First-principles data

Sc12TiAl3 (P4/mmm) | SG4 | density of states within about 0.4 eV of the Fermi energy: 1.313 states/eV per atom
Y3Ir2RhZn3 (P-62m), Pd substituting for Ir, 25% Pd | PBEsol | density of states within about 0.4 eV of the Fermi energy: 0.539 states/eV per atom
calcium gallium germanide (Ca3Ga2Ge2) (Immm), point defect V(Ge)^0, calculated in a cell of 35 atoms | HSE06 | density of states within about 0.4 eV of the Fermi energy: 0.274 states/eV per atom
Ni4Ag3In3 (P-3m1), neutral Ag vacancy (11-fold site), 30-atom cell | r²SCAN | density of states within about 0.4 eV of the Fermi energy: 0.578 states/eV per atom